At the DFT (r2SCAN) level, tetragonal BaMgO₂ (P4/nmm) shows an electronic permittivity of 3.69, an ionic permittivity of 15.7, a refractive index of 1.92, a birefringence of 0.050, a reflectance below the gap of 0.100 and an electronic polarisability of 6.82 Å³ per formula unit.
According to DFT (r2SCAN), cubic Ca₃SbN (Pm3̄m) has a highest phonon frequency of 476 cm-1, a highest longitudinal phonon frequency at gamma of 428 cm-1, a mean phonon frequency of 204 cm-1, a Debye temperature of the mean phonon frequency of 392 K, a widest phonon gap of 0 cm-1 and a zero point energy of 38.0 meV/atom.
According to DFT (r2SCAN), SrTiO3 (R-3) (remark: has imaginary modes) has a most imaginary phonon frequency of -48 cm-1, a highest phonon frequency of 753 cm-1 and a highest longitudinal phonon frequency at gamma of 753 cm-1.
At the r2SCAN+U level, triclinic AgMnF₆ (P1̄) shows an isochoric specific heat at 298 K of 0.588 J/(g K).
At the HSE06 with spin–orbit coupling level, monoclinic Ba₂ZnBiAs (P2₁/m) shows a undoped Seebeck coefficient (300 K) of 473 μV/K, a undoped Seebeck coefficient (600 K) of 212 μV/K and a undoped Seebeck coefficient (900 K) of 130 μV/K.
At the DFT (r2SCAN) level, rhombohedral SrPt(BO₃)₂ (R3̄) (at 600 K) shows a median free path (heat carriers) of 26 nm, a median speed (heat carriers) of 3.0 km/s and a median lifetime (heat carriers) of 6.9 ps.
According to r2SCAN+U and HSE06, monoclinic BaNi(SO₄)₂ (C2/m) has a strongest infrared line of 1055 cm-1, a strongest infrared line's intensity of 2293 km/mol, a total infrared intensity of 7444 km/mol and a highest polar longitudinal frequency of 1291 cm-1.
At the DFT (r2SCAN) level, the Si 2p level in monoclinic Ti₂GeSi (P2₁/m) (reference: silicon, in space group 227) shows a binding energy from the Fermi level of 98.69 eV, a binding energy shift of -0.10 eV, an initial state part of the shift of 0.11 eV and a screening part of the shift of -0.21 eV.